First-principles data

DFT-r2SCAN gives an O vacancy near the Al2O3/cation-terminated In0.5Ga0.5As(001) interface (1.0 Å into the amorphous Al2O3 from interface 1, the upper cation-terminated (001) face of In0.5Ga0.5As against Al2O3, total charge +2, reaction: H in the O vacancy + H on a nearby anion → the vacancy + H2) (remark: one path at one site in one model; not checked against measurements) a forward barrier of 0.60 eV, a reverse barrier of 0.32 eV and a reaction energy (final less initial state) of 0.28 eV.

DFT-r2SCAN predicts that a dangling bond on a Si atom bound to one other Si and two O atoms in the vicinity of the SiO2 interface on (110) Si0.75Ge0.25 pseudomorphic to Si (1.4 Å into the amorphous SiO2 from interface 1, total charge 0, reaction: Si-F + H2O → Si-OH + HF) (remark: one path at one site in one model; an end point may not be fully relaxed; more than one step, with one saddle converged; the reactants have a lower arrangement; not checked against measurements) has a forward barrier of 0.54 eV.

RPBE gives vacant O site near the junction of HfSiO4 with the (001) surface of Si (7.1 Å into the amorphous HfSiO4 from interface 1, the upper (001) face of Si against HfSiO4, total charge 0, reaction: the O vacancy + H2 → 2 H on its cations) (remark: one path at one site in one model; not checked against measurements) a forward barrier of 0.79 eV, a reverse barrier of 0.90 eV and a reaction energy (final less initial state) of -0.12 eV.

DFT-r2SCAN gives vacant O site near the junction of GeO2 with the (001) surface of Ge (2.1 Å into the amorphous GeO2 from interface 1, total charge 0, reaction: Ge-Ge + HF → Ge-F + H-Ge) (remark: one path at one site in one model; the reactants have a lower arrangement; not checked against measurements) a forward barrier of 2.01 eV and a reaction energy (final less initial state) of 0.42 eV.

r²SCAN+rVV10 predicts that a Si dangling bond (backed by three O) near the interface of SiO2 on Si(001) (3.1 Å into the amorphous SiO2 from interface 1, total charge 0, reaction: Si-H + H2O → Si-OH + H2) (remark: one path at one site in one model; not checked against measurements) has a forward barrier of 1.68 eV, a reverse barrier of 2.41 eV and a reaction energy (final less initial state) of -0.73 eV.

HISS predicts that an As dangling bond (backed by two Ga and one Al) near the interface of Al2O3 on As-terminated GaAs(001) (1.0 Å into the GaAs from interface 2, the lower As-terminated (001) face of GaAs against Al2O3, total charge 0, reaction: As• + NH3 → As-NH2 + H) (remark: one path at one site in one model; the released atom ends up bonded, not free; not checked against measurements) has a forward barrier of 1.43 eV, a reverse barrier of 1.59 eV and a reaction energy (final less initial state) of -0.16 eV.

RPBE predicts that a carbon dangling bond (C on a top-layer Si site, with three C neighbors) near the interface between SiO2 and the polar faces of 4H-SiC (model 4) (0.9 Å into the 4H-SiC from interface 1, the Si face, (0001), of 4H-SiC against SiO2, total charge 0, reaction: C-H + NH3 → C-NH2 + H2) (remark: one path at one site in one model; the bonds that change differ from those named; not checked against measurements) has a forward barrier of 4.02 eV, a reverse barrier of 2.92 eV and a reaction energy (final less initial state) of 1.10 eV.

HISS predicts that a regular Si–O bond near the SiO2/Si0.5Ge0.5(001) interface, with the Si0.5Ge0.5 strained to Si (0.6 Å into the Si0.5Ge0.5 from interface 1, total charge 0, reaction: Si-O + HF → Si-F + H-O) (remark: one path at one site in one model; not checked against measurements) has a forward barrier of 1.06 eV, a reverse barrier of 0.53 eV and a reaction energy (final less initial state) of 0.53 eV.